- CuFeCrO3 (P21/m): r2SCAN+U calculated band gap 1.81 eV
- FeThN2 (P4/mmm): r2SCAN meta-GGA calculated band gap 0.00 eV
- triclinic CuCoAsO5 (P-1, no. 2): r2SCAN+U+rVV10 calculated band gap 0.94 eV
- Au2AgPb (Fm-3m): r2SCAN+rVV10 calculated band gap 0.00 eV
- monoclinic BiSb2S5 (C2/m, no. 12): HSE06+D3 calculated band gap 1.30 eV
- rhombohedral PtIn2Te5 (platinum indium telluride) (R-3m, no. 166): r2SCAN+rVV10 calculated band gap 0.00 eV
- triclinic Sc3Se5 (scandium selenide) (P-1, no. 2): r2SCAN+rVV10 calculated band gap 0.85 eV
- triclinic BaYZr2O5N (P1, no. 1): HSE06 hybrid DFT calculated band gap 4.41 eV
- Pd2O3 (P2/m), no spin: r2SCAN meta-GGA calculated band gap 0.00 eV
- triclinic VSi19CN29H10 (P1, no. 1): evGW0 calculated band gap 2.67 eV
- Cs2KNbSe4 (P212121): HSEsol calculated band gap 2.87 eV
- tetragonal Y-Zr-Co compound Y2ZrCo2 (P4/mbm, no. 127): DFT (PBEsol) calculated band gap 0.00 eV
- orthorhombic BaPdO2 (barium palladium oxide) (Pnma, no. 62): HSEsol calculated band gap 3.34 eV
- orthorhombic NdCrS3 (neodymium chromium sulfide) (Pnma, no. 62): HSE06 hybrid DFT (remark: 4f levels left out) calculated band gap 1.01 eV
- YMgScZrO6 (R3): HSE06 hybrid DFT calculated band gap 6.36 eV
- monoclinic LaCu2O4 (lanthanum copper oxide) (C2/c, no. 15): HSE06 hybrid DFT calculated band gap 2.08 eV
- tetragonal OsV2O6 (osmium vanadium oxide) (P-42_1m, no. 113), nonmagnetic calculation: r2SCAN meta-GGA calculated band gap 0.00 eV
- ZrNbWN5 (P4/mmm): r2SCAN meta-GGA calculated band gap 0.00 eV
- tetragonal ZrO2 (zirconium oxide) (P4/n, no. 85): HSE06 hybrid DFT calculated band gap 5.02 eV [experiment: ZrO2 (phase not stated): band gap = 5.8 eV]
- tetragonal Cs2Ag(BF4)F2 (P4/nbm, no. 125): HSEsol calculated band gap 3.13 eV
- orthorhombic CoNiB (cobalt nickel boride) (Fmmm, no. 69): r2SCAN meta-GGA calculated band gap 0.00 eV
- monoclinic NaAuHfO3 (sodium gold hafnium oxide) (P2_1/m, no. 11): r2SCAN meta-GGA calculated band gap 2.47 eV
- tetragonal Hg2IF (P-42_1m, no. 113): HSE06 hybrid DFT calculated band gap 2.69 eV
- tetragonal Tl2Cd3Te4 (thallium cadmium telluride) (P-4m2, no. 115): r2SCAN+rVV10 calculated band gap 1.06 eV